Calculations on an O atom (bonded to 1 In and 2 Ga; 3.75 Å from the defect) at an O vacancy holding two H (charge +2; as one H on metal and a hydroxyl; the missing O was bonded to 2 In and 1 Ga; nearest metals Ga at 1.8 Å, In at 2.1 Å, In at 2.5 Å, Ga at 2.9 Å and Zn at 3.1 Å) in amorphous multicomponent oxide with In, Ga and Zn cations in a mole ratio of 2:3:1 with DFT-r2SCAN (remark: not checked against measurements; a learned potential made the glass; without the cell's charged background, about 0.2 eV higher per unit of positive charge; with the core hole its sign may differ) yield an initial-state O 1s core-level shift (CLS) from the mean O binding energy in the defect-free film of -0.40 eV and an initial-state ΔBE(O 1s) vs. the same atom without the defect of 0.14 eV.